self-standing TiO2(001) film of 4 cationic layers derived from the bulk brookite structure, indexed on a 9.2 × 5.4 × 5.1 Å cell, bare | r²SCAN+rVV10 (remark: not checked against measurements; the k-mesh can miss a band edge) | ionization energy averaged over both surfaces 7.26 eV | Eea averaged over the two sides 4.63 eV | theoretical band-gap energy (counting any surface states) 2.63 eV
HfPdGe [P21/m], r2SCAN structure, axes b < a < c | LAK + Boltzmann transport with a constant mean free path (remark: the same calculation in r2SCAN missed its lab check; so anisotropic that a polycrystal's value can lie far from the mean) | orientationally averaged weak-field ordinary Hall coefficient at 295 K 10.2 ×10⁻¹⁰ m³/C
the gas-phase dissociative ionization e⁻ + AsFBr2 → AsBr2 + F⁺ + 2 e⁻ | r²SCAN-D4//ωB97X-D3(BJ) (remark: not checked against measurements) | minimum energy thermochemically required for the reaction at 0 K 21.93 eV
tetragonal-phase (P4mm) PbTiO3(001) with SrO-terminated SrRuO3(001) top and bottom contacts shorted together, 21 cation planes thick, ending in TiO2, cubic perovskite SrRuO3 strained to fit the film, abrupt single-domain model | PBEsol on r²SCAN+rVV10 geometries (remark: the same calculation in HSE06 missed its lab check; sensitive to spin; carriers spilled into the film in r2SCAN+rVV10, so barriers and fields reflect a pinned band edge, not the interface) | Φn (P pointing away from the interface) 1.23 eV | electron barrier height for polarization directed toward the interface -0.23 eV | Schottky barrier for holes ΦBp (P away from the contact) 0.36 eV | Φp (P pointing toward the interface) 1.83 eV
gaseous GaCl3(thf), name: trichloro(tetrahydrofuran)gallium | ωB97X-D3(BJ) | E_ZPE 3.388 eV
a-InGaZnO4 at a low density of 5.24 g/cm³, O atom (bonded to 3 In and 1 Zn; 2.65 Å from the defect) at an O vacancy (charge +2; the missing O was bonded to 2 In and 2 Zn; nearest metals Zn at 2.3 Å, Zn at 3.1 Å, In at 3.1 Å and In at 3.2 Å) | HSE06 on r²SCAN geometries (remark: such values missed their lab check; a learned potential made the glass; the sign means little, as η is near 1) | ¹⁷O NMR quadrupolar coupling parameter C_Q 2.04 MHz
clean (110) facet of W, tetrakis(dimethylamido)hafnium adsorbed on a full inhibitor layer of isopropanol (bound by iPrOH → C3H7O* + ½ H2; 4.0 per nm²), less one molecule per cell,, 1.48 nm² cell, gas at 10 Pa | transition-state theory on r²SCAN+rVV10 (remark: not checked against measurements; with estimated vibrations) | log10 θeq of the intact molecule at 250 °C, neglecting reactions -9.1
clean (111) facet of Cu, reaction TiBr4 → TiBr3* + Br*, 0.88 nm² cell, gas at 10 Pa | transition-state theory on optB88-vdW//r²SCAN+rVV10 (remark: r2SCAN+rVV10 missed its lab check on sticking probabilities; a lower path may exist; a structure isn't fully relaxed) | Arrhenius activation energy at 250 °C, relative to the adsorbed state 0.13 eV | log10 k_fwd (k_fwd in s⁻¹, adsorbed reactant) at 250 °C 11.3 | decadic logarithm of the reverse reaction rate constant, k in s⁻¹, at 250 °C 10.3 | log10 of the forward rate per site in s⁻¹ at 250 °C, ignoring the reverse reaction 4.1
CO2 + H channel of gas-phase HOCO dissociation, parent molecule: hydroxyformyl radical | PBE0-D3(BJ)//ωB97X-D3(BJ) (remark: not checked against measurements) | energy required to break the bond at T = 0 K -0.01 eV
uncovered (111) face of platinum, Cl atom (in Cl3Hf; bonded to Hf; one of 2 alike) of the adsorbed product of the step HfCl4 → HfCl3* + Cl*, coverage 0.94 per nm² | RPBE ΔSCF on r²SCAN+rVV10 geometries (remark: its lab check passed, but had no case like this; the program warned about the relaxation's electronic state; the product may have lower forms) | Cl 2p3/2 binding energy (referenced to the Fermi level, calibrated to one measured line) 198.02 eV
m-zirconia, Fe substituting for Zr (Fe_Zr), charge -1, spin 5/2, about C1 symmetry, nucleus: O with 2 Zr at 2.03 to 2.04 Å and 1 Fe at 2.05 Å, 2.05 Å from the atom with the most spin | r²SCAN on HSE06 geometries | ¹⁷O nuclear quadrupole coupling e²Qq/h -1.12 MHz | local spin population from Voronoi analysis 0.133 electrons
single Ti atom on bicrystalline freestanding monolayer h-BN, 21.8° tilt boundary, 5-7 ring structure with N-N bonds | r²SCAN+rVV10 (remark: not checked against measurements; a lower path may be missing; a trap on the path costs more to leave; from below, a trap on the path costs more to leave; the highest hop lies on one face, not in the crossing) | penetration barrier from above, relative to the landing site 0.65 eV | permeation barrier through the sheet from the lower side, relative to the adsorption site where the atom lands 0.68 eV
Si (silicon), Se–Al complex (Se_Si–Al_Si), charge +1, atom: Se with 3 Si at 2.48 Å and 1 Al at 2.57 Å, part of the defect | r²SCAN ΔSCF (remark: such values missed their lab check, which had only other elements; one k-point can split like atoms by about 0.3 eV; less sure, as charge may have moved towards the hole) | ΔEB(Se 3d) relative to Se_Si (q = 0) 0.91 eV | final-state contribution to the Se 3d core-level shift relative to Se on the Si site in charge state 0 0.22 eV
α-cristobalite SiO2(101) slab with single (Q3) silanols at a coverage of 4.9 nm⁻², Cl atom (in AlCl3HHfO2; bonded to Hf; one of 2 alike) of the adsorbed product of the step Al-O-H* + HfCl4 → Al-O-HfCl3* + HCl (earlier: AlMe3 monomer binds at O-H and loses Me as CH4, then H2O replaces the grafted group's Me with OH, releasing CH4 (twice)), coverage 0.61 per nm² | HSE06 ΔSCF on r²SCAN+rVV10 geometries (remark: not checked against measurements; the product may have lower forms) | Cl 2p3/2 core-level shift (CLS) from the line of Cl bound to Hf in gas-phase HfCl4 -1.81 eV
Al(CH3CH(CH2)CH3)2F* → Al(CH3CH(CH2)CH3)2* + F* on the Al-terminated Al3Ta(110) surface | rev-vdW-DF2 (remark: this method missed its lab check; the top lies below the separated reactants or products) | activation energy (Ea) relative to the adsorbed reactant state 0.65 eV | TS energy vs. gas-phase reactant -1.28 eV
OH-terminated α-Al2O3(0001) with 15.3 bridging OH nm⁻², band of the bend of OH bonded to two Al (the 3rd highest in wavenumber of 3 such; one mode per cell) at the reacting site before the step O-H* + SiMe2(NMe2)2 → O-SiMe2(NMe2)* + HNMe2, 1.4 nm² cell | rev-vdW-DF2 (remark: such values missed their lab check in r2SCAN+rVV10; less sure, as it couples to atoms that were held) | ω_harm 749 cm^-1